Computed values

AM05+U gives a manganese-for-germanium substitution in ZrGeO4 (space group I4_1/a) (25% Mn) a M_tot per cell of 3 μ_B and a max. atomic spin moment ms of 3.002 μ_B.

r²SCAN gives a neutral Ge vacancy in MgY2GeO6 (space group R-3) (40-atom cell) a M_tot per cell of 4 μ_B and a max. atomic spin moment ms of 0.523 μ_B.

PBEsol predicts that a gallium-for-nitrogen substitution in CuBC4N4 (space group P-43m) (1 in 16) has a M_tot per cell of 2 μ_B and a max. atomic spin moment ms of 0.752 μ_B.

HSE06 predicts that a neutral missing arsenic atom (site 5 of 5) in ordered InP0.375As0.625 (space group R3m) (48-atom cell) (remark: doubtful) has a M_tot per cell of 1 μ_B.

r²SCAN gives Ir substituting for Nb (6-fold site) in Ba5Nb4O15 (space group P-3m1) (1 in 4) a M_tot per cell of 2 μ_B and a max. atomic spin moment ms of 0.912 μ_B.

r²SCAN gives neutral interstitial hydrogen in Zn3STe2 (space group P6_3mc) (36-atom cell) a M_tot per cell of 1 μ_B and a max. atomic spin moment ms of 0.129 μ_B.

mBEEF predicts that a cadmium-for-bismuth substitution (site 2 of 3) in nevskite (BiSe) (1 in 18) (remark: doubtful: the moment doesn't fit the electron count, so bands are partly filled on this k-mesh) has a M_tot per cell of 0.532 μ_B and a max. atomic spin moment ms of 0.042 μ_B.

PBEsol gives an indium-for-lead substitution in BaCaPb (space group Pnma) (1 in 8) (remark: doubtful) a M_tot per cell of 0.248 μ_B and a max. atomic spin moment ms of 0.039 μ_B.

PBEsol gives a gallium-for-zinc substitution in MgZn2CrN4 (space group Pmn2_1) (1 in 8) a M_tot per cell of 1 μ_B and a max. atomic spin moment ms of 0.235 μ_B.

r²SCAN gives neutral interstitial hydrogen in RbYIn2Cl6 (space group R3) (30-atom cell) a M_tot per cell of 1 μ_B and a max. atomic spin moment ms of 0.263 μ_B.

r²SCAN gives a niobium-for-manganese substitution in Cs2MnBr6 (space group Fm-3m) (1 in 4) a M_tot per cell of 10 μ_B and a max. atomic spin moment ms of 3.579 μ_B.

r²SCAN predicts that neutral interstitial hydrogen in RaSr2F6 (space group I4/mmm) (36-atom cell) has a M_tot per cell of 1 μ_B.

r²SCAN predicts that a chlorine-for-fluorine substitution (next to 2 Li and 2 Mn) in Li2MnF5 (space group P-1) (1 in 20) has a M_tot per cell of 0.000 μ_B and a max. atomic spin moment ms of 3.399 μ_B.

r²SCAN predicts that a gold-for-iron substitution (site 2 of 4) in Fe13Ge3 (space group Pm-3m) (1 in 26) (remark: doubtful) has a M_tot per cell of 64.63 μ_B.

PBEsol gives a carbon-for-nitrogen substitution (4-fold site) in LaTaN2O (space group Pmc2_1) (1 in 16) a M_tot per cell of 1 μ_B and a max. atomic spin moment ms of 0.368 μ_B.

HSE06 gives a germanium-for-bismuth substitution in SrBi2O6 (space group P-31m) (1 in 6) a M_tot per cell of 1 μ_B and a max. atomic spin moment ms of 0.150 μ_B.

PBEsol gives a tellurium-for-chlorine substitution in Cs2CaCl2I2 (space group I4/mmm) (1 in 10) a M_tot per cell of 1 μ_B and a max. atomic spin moment ms of 0.504 μ_B.

r²SCAN+rVV10 predicts that neutral interstitial lithium in ScAuO3 (space group Cmmm) (30-atom cell) has a M_tot per cell of 1 μ_B and a max. atomic spin moment ms of 0.490 μ_B.

r²SCAN predicts that a beryllium-for-silicon substitution in SrSi2-type BaSi2 (12.5% Be) (remark: doubtful) has a M_tot per cell of 0.156 μ_B and a max. atomic spin moment ms of 0.054 μ_B.

r²SCAN predicts that a cobalt-for-silicon substitution in Mg2SiO4 (space group P-3m1) (1 in 6) has a M_tot per cell of 5 μ_B and a max. atomic spin moment ms of 3.048 μ_B.

LDA gives an aluminum-for-zinc substitution (site 2 of 3) in Mg3Zn3S4Se2 (space group P3m1) (1 in 12) (remark: doubtful: the moment doesn't fit the electron count, so bands are partly filled on this k-mesh) a M_tot per cell of 0.524 μ_B and a max. atomic spin moment ms of 0.041 μ_B.

PBEsol predicts that a hydrogen-for-oxygen substitution (5-fold site) in Sr3SiO5 (space group P4/ncc) (1 in 20) (remark: doubtful: this method may have relaxed the cell to another structure than the given one) has a M_tot per cell of 0.333 μ_B and a max. atomic spin moment ms of 0.021 μ_B.

optPBE-vdW predicts that a tin-for-indium substitution (site 4 of 8) in ordered InTe0.25Se0.5S0.25 (space group Pm) (1 in 16) (remark: doubtful: the moment doesn't fit the electron count, so bands are partly filled on this k-mesh) has a M_tot per cell of 0.633 μ_B and a max. atomic spin moment ms of 0.083 μ_B.

r²SCAN predicts that a neutral N vacancy (site 2 of 5) in ScIn4N5 (space group Cm) (30-atom cell) has a M_tot per cell of 0.985 μ_B and a max. atomic spin moment ms of 0.078 μ_B.